{"compound": "orthorhombic Mg3Pt2Cu", "space_group": "Cmmm, orthorhombic", "method": "DFT-r2SCAN", "elastic constant C11 [GPa]": 172, "elastic constant C12 [GPa]": 53.0, "elastic constant C13 [GPa]": 110, "elastic constant C22 [GPa]": 168, "elastic constant C23 [GPa]": 109, "elastic constant C33 [GPa]": 121}
{"compound": "triclinic FrSb2Te4", "space_group": "P-1, triclinic", "method": "r2SCAN+rVV10", "energy above hull (E_hull) [meV atom⁻¹]": 0.0, "calculated density [g/cm^3]": 6.16, "spin-orbit-corrected formation energy per atom [eV atom⁻¹]": -0.405}
{"compound": "tetragonal Y3Pd2Au", "space_group": "P4/mmm, tetragonal", "method": "DFT-r2SCAN", "imaginary dielectric function ε2 (interband only) at 0.5 eV": 53, "imaginary dielectric function ε2 (interband only) at 0.75 eV": 16, "imaginary dielectric function ε2 (interband only) at 1 eV": 10, "imaginary dielectric function ε2 (interband only) at 1.25 eV": 12, "imaginary dielectric function ε2 (interband only) at 1.5 eV": 9.4, "imaginary dielectric function ε2 (interband only) at 2 eV": 5.9}
{"compound": "tetragonal HfNiPd", "space_group": "I4mm, tetragonal", "method": "DFT-r2SCAN", "B0 [GPa]": 170}
{"compound": "tetragonal SrRuIrSn2", "space_group": "P4/nmm, tetragonal", "method": "DFT-r2SCAN", "number of electrons in occupied 4d states per Ru atom": 7.7, "ruthenium 4d band centre (filled states only, Fermi level at zero) [eV]": -1.45, "number of electrons in occupied 5d states per Ir atom": 8.3, "iridium 5d band centre (filled states only, Fermi level at zero) [eV]": -2.44, "number of electrons in occupied 5s states per Sn atom": 1.4, "tin 5s band centre (filled states only, Fermi level at zero) [eV]": -7.74}
{"compound": "triclinic CaCr2(P2O7)2", "space_group": "P1, triclinic", "method": "r2SCAN+U shifted to the HSE06 gap", "zero-frequency electronic refractive index": 1.71, "ε∞": 2.94, "n(589 nm)": 1.73, "long-wavelength Δn": 0.029, "birefringence Δn at 589 nm": 0.032, "Abbe number": 48}
{"compound": "rhombohedral Ba2Pt3RuO12", "space_group": "R-3m, rhombohedral", "method": "DFT-r2SCAN", "absolute local spin moment on Pt including SOC [μ_B]": 0.04, "absolute local spin moment on Ru including SOC [μ_B]": 0.99, "net spin magnetisation including spin-orbit coupling [μB per formula unit]": 1.55}
{"compound": "Pd8Ga2Ge", "space_group": "C2/m", "method": "DFT-r2SCAN", "mean Bader basin volume V_Bader of Pd [Å^3]": 16.5, "mean Bader basin volume V_Bader of Ga [Å^3]": 11.1, "mean Bader basin volume V_Bader of Ge [Å^3]": 12.5}
{"compound": "tetragonal YScNi2B2C2", "space_group": "P4mm, tetragonal", "method": "DFT-r2SCAN", "average Bader charge of Y [e]": 1.87, "average Bader charge of Sc [e]": 1.79, "average Bader charge of Ni [e]": -0.13, "average Bader charge of B [e]": 0.53, "average Bader charge of C [e]": -2.23}
{"compound": "Li2Cu3(SeO3)2(SeO4)2", "space_group": "C2/c", "method": "r2SCAN shifted to the HSE06 gap", "refractive index n for 589 nm light polarised at 18° to the c axis": 1.74, "refractive index at 589 nm in a direction 21° from the a axis": 1.89, "n (E ∥ b, λ = 589 nm)": 1.90}
{"compound": "Sr2LaAg6", "space_group": "P6/mmm", "method": "DFT-r2SCAN", "optical absorption per unit volume of a small spherical particle in water between 400 and 700 nm [μm²/μm³]": 34, "optical absorption per unit volume of a small spherical particle in water between 700 and 1350 nm [μm²/μm³]": 6.8}
{"compound": "orthorhombic Ba2Ta2O7", "space_group": "Imma, orthorhombic", "method": "DFT-r2SCAN", "bandgap (r2SCAN, SOC not included) [eV]": 3.48}
{"compound": "triclinic Pb4Zr2Ta2O13", "space_group": "P1, triclinic", "method": "DFT-r2SCAN", "nearest-neighbour bond length d(Ta–O) [Å]": 1.92, "nearest-neighbour bond length d(Zr–O) [Å]": 2.06, "nearest-neighbour bond length d(Pb–O) [Å]": 2.30}
{"compound": "monoclinic Rb3Ce2PuSe6", "space_group": "C2/m, monoclinic", "method": "r2SCAN+rVV10 shifted to the HSE06 gap", "calculated absorption threshold measured from the band-gap energy [eV]": 0.34, "photon energy at which the direct absorption coefficient reaches 10 μm⁻¹ [eV]": 4.57, "direct absorption coefficient at 589 nm [per μm]": 0.00, "η_max of an ideal 0.5 μm thick solar cell (direct transitions only) [%]": 3.2}
{"compound": "Li2In2TeS3", "space_group": "C2", "method": "r2SCAN+rVV10", "nearest-neighbour bond length d(Li–S) [Å]": 2.43, "nearest-neighbour bond length d(In–S) [Å]": 2.48, "nearest-neighbour bond length d(Li–Te) [Å]": 2.72}
{"compound": "rhombohedral Gd2Co17", "space_group": "R-3m, rhombohedral", "expt.": "saturation moment per atom 0.721 μB (Th2Zn17 type, 4.2 K)", "method": "DFT-r2SCAN", "net magnetic moment μ [μB/atom]": 0.75}
{"compound": "Y3PtGa3Ge2", "space_group": "P-62m", "method": "DFT-r2SCAN", "imaginary dielectric function ε2 (interband only) at 3 eV": 17, "imaginary dielectric function ε2 (interband only) at 5 eV": 9.0}
{"compound": "monoclinic Sr3Pd4In2", "space_group": "C2/m, monoclinic", "method": "DFT-r2SCAN", "DOS at EF [per eV per atom]": 0.48}
{"compound": "tetragonal BaCa19", "space_group": "P4/mmm, tetragonal", "method": "DFT-r2SCAN", "G [GPa]": 8.4, "Young's modulus E [GPa]": 21.6, "Poisson ratio (ν)": 0.29, "calculated density [g/cm^3]": 1.69, "B [GPa]": 17.0, "universal anisotropy index (5G_V/GR + KV/KR − 6)": 3.3}
{"compound": "Sc6Rh5Cu", "space_group": "Immm", "method": "DFT-r2SCAN", "nearest-neighbour bond length d(Sc–Rh) [Å]": 2.77, "nearest-neighbour bond length d(Sc–Cu) [Å]": 2.79}
{"compound": "monoclinic Ca2Pt2Ga3Ge", "space_group": "Cm, monoclinic", "method": "DFT-r2SCAN", "number of electrons in occupied 4s states per Ge atom": 1.5, "germanium 4s band centre (filled states only, Fermi level at zero) [eV]": -8.72, "number of electrons in occupied 4p states per Ge atom": 3.1, "germanium 4p band centre (filled states only, Fermi level at zero) [eV]": -3.30}
{"compound": "monoclinic CsKFe2I8", "space_group": "C2/m, monoclinic", "method": "r2SCAN+U+rVV10", "energy above hull (E_hull) [meV atom⁻¹]": 72, "calculated density [g/cm^3]": 3.97, "spin-orbit-corrected formation energy per atom [eV atom⁻¹]": -0.734}
{"compound": "orthorhombic CaMn4P2", "space_group": "Cmmm, orthorhombic", "method": "DFT-r2SCAN", "B0 [GPa]": 69}
{"compound": "monoclinic AgCrTe4", "space_group": "P2/m, monoclinic", "method": "r2SCAN+rVV10", "largest sphere-integrated spin magnetisation [μ_B]": 3.10}